Computed values

crystal	space group	case	method	result
Ni14IrGe	Amm2	193Ir Mössbauer spectrum	DFT (r2SCAN)	isomer shift against Ir metal (Ir) 0.57 mm/s
YCu$_{3}$Te$_{3}$	Pnnm	-	DFT (r2SCAN)	electron density of states mass 0.64 m_e; effective density of conduction states at 300 K 1.3e+19 per cm³; distance to the next conduction band 0.00 eV; hole mass 0.39 m_e; hole density of states mass 0.49 m_e; effective density of valence states at 300 K 8.5e+18 per cm³
SrY2Pt9	R-3m	-	DFT (r2SCAN)	states at Fermi level with spin-orbit coupling 0.66 per eV per atom
BaTbMn$_{2}$O$_{6}$	P2$_{1}$/c	-	r2SCAN+U	volume 11.6 Å³/atom
Li2CuTaSe4	P-42m	-	r2SCAN+rVV10	nearest neighbours (Ta–Se) 2.42 Å; nearest neighbours (Cu–Se) 2.44 Å; nearest neighbours (Li–Se) 2.59 Å
columbite CaNb$_{2}$O$_{6}$	-	-	DFT (r2SCAN)	electron density of states mass 12 m_e; effective density of conduction states at 300 K 1e+21 per cm³; distance to the next conduction band 0.00 eV; hole mass 3.6 m_e; hole density of states mass 5.5 m_e; effective density of valence states at 300 K 3.2e+20 per cm³
As$_{2}$O$_{3}$	P2$_{1}$	-	r2SCAN+rVV10	elastic constant (C11) 59.1 GPa; elastic constant (C12) 16.1 GPa; elastic constant (C13) 17.6 GPa; elastic constant (C22) 51.9 GPa; elastic constant (C23) 4.6 GPa; elastic constant (C33) 22.4 GPa
BiMn$_{2}$O$_{6}$	P$\bar{3}$1m	-	r2SCAN+U	shear modulus 90.0 GPa; Young's modulus 231 GPa; Poisson ratio 0.28; density 6.87 g/cm³; hydrostatic bulk modulus 173 GPa; universal anisotropy index 0.29
Rb2KTlF6	C2/m	-	DFT (r2SCAN)	electrons per atom (filled shells, Tl 6p) 0.5; band centre from the valence band top (filled shells, Tl 6p) -1.98 eV; electrons per atom (filled shells, F 2p) 5.7; band centre from the valence band top (filled shells, F 2p) -1.00 eV
MgMo$_{2}$O$_{5}$	Cmcm	-	r2SCAN+U	field gradient Vzz (Mg) 0.70 ×10²¹ V/m²; field gradient's asymmetry (Mg) 0.78; quadrupole coupling size (Mg) 3.35 MHz; highest NQR line (Mg) 0.917 MHz; field gradient Vzz (Mo) -13.7 ×10²¹ V/m²; field gradient's asymmetry (Mo) 0.21
SrTcO3	Pm-3m	-	DFT (r2SCAN)	volume 12.4 Å³/atom
Mg2SiSe4	I-42m	-	r2SCAN+rVV10	bulk modulus 34 GPa
Eu$_{3}$Cu$_{2}$Zn$_{2}$P$_{4}$	P$\bar{3}$m1	-	DFT (r2SCAN)	colour CIELAB (L*) 69; colour CIELAB (a*) -3; colour CIELAB (b*) -1; colour CIELAB (C*) 3
Pt2Ga2Al	P-3m1	-	DFT (r2SCAN)	volume 16.2 Å³/atom
LiGdSeS	R3m	-	DFT (r2SCAN)	gap slope with pressure -87.6 meV/GPa; theoretical gap slope with log volume 3.87 eV; theoretical least direct gap slope with log volume 4.28 eV; log moment slope with log volume 0.01; hydrostatic bulk modulus 44.2 GPa
Hf$_{2}$TiO$_{6}$	P4$_{2}$/mnm	-	DFT (r2SCAN)	bulk over shear modulus 2.05; longitudinal sound speed 6.96 km/s; transverse sound speed 3.79 km/s; mean sound speed 4.22 km/s; Debye temperature 552 K; minimum lattice thermal conductivity 1.6 W/(m K)